Simulation summary

Within LAK, RhPt2 [P-3m1] is found to have a density of electronic states g(E) within roughly 0.2 eV on either side of the Fermi level of 1.873 states/eV per atom and a mean Fermi velocity ⟨vF⟩ of 3.416 10⁵ m/s. Within TM, TiNb [No. 227] is found to have a density of electronic states g(E) within roughly 0.2 eV on either side of the Fermi level of 1.966 states/eV per atom and a mean Fermi velocity ⟨vF⟩ of 3.222 10⁵ m/s. YZrZnCd [I4/mmm] was studied in r²SCAN, where its density of electronic states g(E) within roughly 0.2 eV on either side of the Fermi level equals 0.837 states/eV per atom. Within rev-vdW-DF2, B₅N₂PAs₂ [No. 160] is found to have a density of electronic states g(E) within roughly 0.2 eV on either side of the Fermi level of 0.036 states/eV per atom. Within DFT-LDA, InSbO2 [P63/mmc] is found to have a density of electronic states g(E) within roughly 0.2 eV on either side of the Fermi level of 0.159 states/eV per atom. YNi₄Ge [No. 65] was studied in HSE, where its density of electronic states g(E) within roughly 0.2 eV on either side of the Fermi level equals 0.429 states/eV per atom, its isotropic shear modulus μ (Hill approximation) equals 69.25 GPa, its VRH Young's modulus equals 180.7 GPa, its Voigt-Reuss-Hill Poisson ratio ν_VRH equals 0.305, its longitudinal sound speed in the polycrystalline material equals 5.562 km s⁻¹ and its transverse sound velocity vt of the polycrystalline aggregate equals 2.948 km s⁻¹. Ni₇Ge [No. 225] was studied in DFT-LDA, where its density of electronic states g(E) within roughly 0.2 eV on either side of the Fermi level equals 1.382 states/eV per atom, its electron spin polarization in an energy window around EF equals -51.25 % and its maximum local spin moment equals 0.457 Bohr magnetons. Sc₄AuAg₃ [No. 123] was studied in r²SCAN, where its density of electronic states g(E) within roughly 0.2 eV on either side of the Fermi level equals 0.683 states/eV per atom. Hf₂In₂N [No. 166] (under 8 GPa pressure) was studied in HSE12, where its density of electronic states g(E) within roughly 0.2 eV on either side of the Fermi level equals 0.270 states/eV per atom. CoAu₂CuSn₂ [No. 71] (-1.5% [100] uniaxial strain) was studied in AM05 (remark: not the ground state), where its density of electronic states g(E) within roughly 0.2 eV on either side of the Fermi level equals 0.628 states/eV per atom, its electron spin polarization in an energy window around EF equals -31.63 % and its maximum local spin moment equals 0.795 Bohr magnetons. LaTiPt2Zn [I-4m2] (+1.5% biaxial strain in the (100) plane) was studied in DFT-LDA, where its density of electronic states g(E) within roughly 0.2 eV on either side of the Fermi level equals 1.066 states/eV per atom. Within HSE, MgAu3In2 [P-3m1] is found to have a density of electronic states g(E) within roughly 0.2 eV on either side of the Fermi level of 0.264 states/eV per atom.